Computed values

According to r²SCAN, W$_2$N$_3$ in P6$_3$22 has a D$_{calc}$ of 12.62 g/cc, a cohesive energy per atom of 6.62 eV per atom and a Fermi-level density of states of 0.027 per eV per atom.
According to r²SCAN+U, Ba$_3$HgMn$_2$(SO$_4$)$_6$ in P312 has a D$_{calc}$ of 4.14 g/cc and a decomposition energy ΔE$_d$ (compound minus competing phases) of 28 meV per atom.
According to r²SCAN, NbW$_2$Au in P4/nmm has a D$_{calc}$ of 16.36 g/cc, a cohesive energy per atom of 6.46 eV per atom and a Fermi-level density of states of 0.648 per eV per atom.
According to GGA-PBEsol, TaPt$_3$ in Pm-3m has a D$_{calc}$ of 20.62 g/cc, a decomposition energy ΔE$_d$ (compound minus competing phases) of 184 meV per atom and a Fermi-level density of states of 1.33 per eV per atom.
According to r²SCANh, Ca$_6$MgCu$_5$PbP$_5$ in Amm2 (no spin) has a D$_{calc}$ of 4.35 g/cc.
According to r²SCAN+rVV10, MgCd2Se2S in Cmc21 has a D$_{calc}$ of 4.61 g/cc, a decomposition energy ΔE$_d$ (compound minus competing phases) of 42 meV per atom and a cohesive energy per atom of 3.17 eV per atom.
At the r²SCAN level, LaGeAsO$_6$ in P312 shows a D$_{calc}$ of 5.74 g/cc, a decomposition energy ΔE$_d$ (compound minus competing phases) of 47 meV per atom and a cohesive energy per atom of 5.38 eV per atom.
At the r²SCAN+U level, LiCoP$_2$O$_7$ in P2$_1$/c shows a D$_{calc}$ of 3.21 g/cc and a decomposition energy ΔE$_d$ (compound minus competing phases) of 52 meV per atom.
According to r²SCAN, Sc$_7$IrMo$_8$O$_{32}$ in C2/m has a D$_{calc}$ of 5.40 g/cc, a decomposition energy ΔE$_d$ (compound minus competing phases) of 97 meV per atom and a cohesive energy per atom of 6.20 eV per atom.
According to r²SCAN, CaYMgNbO6 in P21 has a D$_{calc}$ of 4.82 g/cc, a decomposition energy ΔE$_d$ (compound minus competing phases) of 1 meV per atom and a cohesive energy per atom of 6.48 eV per atom.
At the r²SCAN level, AcNi$_2$As$_2$ in I4/mmm shows a D$_{calc}$ of 9.06 g/cc, a decomposition energy ΔE$_d$ (compound minus competing phases) of 37 meV per atom, a cohesive energy per atom of 4.56 eV per atom and a Fermi-level density of states of 0.44 per eV per atom.
According to r²SCAN, Cu6MnTiSb6F42 in R-3 has a D$_{calc}$ of 4.08 g/cc, a decomposition energy ΔE$_d$ (compound minus competing phases) of 59 meV per atom and a cohesive energy per atom of 3.84 eV per atom.
According to r²SCAN+rVV10, BaLa12 in P-3 has a D$_{calc}$ of 5.90 g/cc, a decomposition energy ΔE$_d$ (compound minus competing phases) of 15 meV per atom, a cohesive energy per atom of 4.08 eV per atom and a Fermi-level density of states of 1.06 per eV per atom.
According to r²SCAN, La$_5$Ge$_3$C in P6$_3$/mcm has a D$_{calc}$ of 6.23 g/cc, a decomposition energy ΔE$_d$ (compound minus competing phases) of 97 meV per atom, a cohesive energy per atom of 5.05 eV per atom and a Fermi-level density of states of 0.96 per eV per atom.
At the r²SCAN+rVV10 level, In4GaAs5 in R3m shows a D$_{calc}$ of 5.55 g/cc, a decomposition energy ΔE$_d$ (compound minus competing phases) of 18 meV per atom and a cohesive energy per atom of 3.24 eV per atom.
According to r²SCAN, ZrCu$_2$P$_2$ in I4/mmm has a D$_{calc}$ of 6.45 g/cc, a decomposition energy ΔE$_d$ (compound minus competing phases) of 251 meV per atom, a cohesive energy per atom of 4.58 eV per atom and a Fermi-level density of states of 0.33 per eV per atom.
At the r²SCAN+rVV10 level, Cd2TeSe in Cmmm shows a D$_{calc}$ of 5.42 g/cc, a decomposition energy ΔE$_d$ (compound minus competing phases) of 57 meV per atom and a cohesive energy per atom of 2.52 eV per atom.
At the r²SCAN level, BeSiO$_3$ in Ibam shows a D$_{calc}$ of 2.69 g/cc, a decomposition energy ΔE$_d$ (compound minus competing phases) of 28 meV per atom and a cohesive energy per atom of 6.38 eV per atom.
At the r²SCAN+rVV10 level, KLi$_4$Ti$_4$Ga$_6$ in P4/mmm (no spin) shows a D$_{calc}$ of 3.94 g/cc, a cohesive energy per atom of 3.38 eV per atom and a Fermi-level density of states of 0.486 per eV per atom.
At the r²SCAN+rVV10 level, SnCl$_4$ in P2$_1$/c shows a D$_{calc}$ of 2.90 g/cc, a decomposition energy ΔE$_d$ (compound minus competing phases) of -355 meV per atom and a cohesive energy per atom of 2.93 eV per atom.
According to r²SCAN+U, CaMnHfO$_4$ in Pmc2$_1$ has a D$_{calc}$ of 6.61 g/cc and a decomposition energy ΔE$_d$ (compound minus competing phases) of 75 meV per atom.
According to r²SCAN+rVV10, In2HfO3 in Pnma has a D$_{calc}$ of 6.50 g/cc, a decomposition energy ΔE$_d$ (compound minus competing phases) of 281 meV per atom and a cohesive energy per atom of 5.60 eV per atom.
At the r²SCAN level, PtGaSi in F-43m shows a D$_{calc}$ of 9.74 g/cc, a decomposition energy ΔE$_d$ (compound minus competing phases) of 26 meV per atom, a cohesive energy per atom of 4.94 eV per atom and a Fermi-level density of states of 0.34 per eV per atom.
At the r²SCAN level, Ag$_2$Al$_4$AsPS$_4$ in Pmc2$_1$ shows a D$_{calc}$ of 3.60 g/cc, a decomposition energy ΔE$_d$ (compound minus competing phases) of 35 meV per atom and a cohesive energy per atom of 4.00 eV per atom.
At the r²SCAN level, RhPd$_3$ZnIn$_3$ in P4/nmm shows a D$_{calc}$ of 10.57 g/cc, a decomposition energy ΔE$_d$ (compound minus competing phases) of 29 meV per atom, a cohesive energy per atom of 3.84 eV per atom and a Fermi-level density of states of 0.32 per eV per atom.
At the r²SCAN level, ZrCu$_4$Ag in F-43m shows a D$_{calc}$ of 9.03 g/cc, a cohesive energy per atom of 4.18 eV per atom and a Fermi-level density of states of 0.615 per eV per atom.
According to rev-vdW-DF2, K2La2Se3 in R-3m has a D$_{calc}$ of 3.97 g/cc, a decomposition energy ΔE$_d$ (compound minus competing phases) of 31 meV per atom and a Fermi-level density of states of 0.41 per eV per atom.
According to r²SCAN, Y$_4$BiSb$_3$ in R-3m has a D$_{calc}$ of 6.36 g/cc, a decomposition energy ΔE$_d$ (compound minus competing phases) of 1 meV per atom, a cohesive energy per atom of 4.63 eV per atom and a Fermi-level density of states of 0.11 per eV per atom.
At the r²SCAN level, Ta$_{16}$Ni$_{47}$ in I4/mmm (no spin) shows a D$_{calc}$ of 12.28 g/cc, a cohesive energy per atom of 5.81 eV per atom and a Fermi-level density of states of 0.377 per eV per atom.
According to r²SCAN, CaY$_4$Sb$_4$Te in I4/mmm has a D$_{calc}$ of 5.52 g/cc, a decomposition energy ΔE$_d$ (compound minus competing phases) of 22 meV per atom, a cohesive energy per atom of 4.58 eV per atom and a Fermi-level density of states of 0.08 per eV per atom.
According to r²SCAN, LaHf$_2$NbN$_4$ in R-3m has a D$_{calc}$ of 10.56 g/cc, a decomposition energy ΔE$_d$ (compound minus competing phases) of 67 meV per atom, a cohesive energy per atom of 6.93 eV per atom and a Fermi-level density of states of 0.33 per eV per atom.
At the GGA-PBEsol level, Ti$_7$Ni$_3$Pt$_6$N$_3$ in Pm-3m shows a D$_{calc}$ of 11.99 g/cc and a Fermi-level density of states of 0.70 per eV per atom.